According to Stillinger-Weber (force field), CdZn₅S₃Se₃ (No. 156) (+2.25% [11̄00]/[112̄0] shear strain) has a strain energy Es of 1.197 meV/atom and a σ_shear of 0.748 GPa. At the PET-OMat-S+D3(BJ) (machine-learned potential) level, Sn₃GeSi₂N₈ (No. 6) ((010) in-plane biaxial strain of +1.5%, no out-of-plane cell relaxation) shows a strain energy Es of 6.200 meV/atom and a mean in-plane stress (negative in compression) of 4.783 GPa. At the PET-OMat-S (machine-learned potential) level, InGa3As2Sb2 (Pm) (-1% biaxial strain in the (001) plane) shows a strain energy Es of 1.838 meV/atom and a mean in-plane stress (negative in compression) of -1.028 GPa. According to r2SCAN, CdSiN2 (R3m) (-1% biaxial strain in the (0001) plane) has a strain energy Es of 2.371 meV/atom and a mean in-plane stress (negative in compression) of -3.040 GPa. At the PBEsol level, Cd₆Se₅Te (No. 8) ((010)-plane biaxial strain: +2.25%) shows a strain energy Es of 5.981 meV/atom and a mean in-plane stress (negative in compression) of 1.593 GPa. At the PBE level, a 2D sheet of TlBr (+1.6% in-plane biaxial strain) shows a strain energy Es of 2.097 meV/atom and a mean in-plane stress (σxx + σyy)/2 (negative in compression) of 0.380 N/m. According to LDA, zinc-blende GaAs (ε_[110] = +4.5%, uniaxial) has a strain energy Es of 14.94 meV/atom and an axial stress under uniaxial loading (tensile positive) of 4.563 GPa. At the PET-MAD-S 1.6 (machine-learned potential) level, ordered Ta₀.₈Nb₀.₂C (No. 166) ((0001)-plane biaxial strain: -0.5%) shows a strain energy Es of 0.607 meV/atom and a mean in-plane stress (negative in compression) of -1.749 GPa.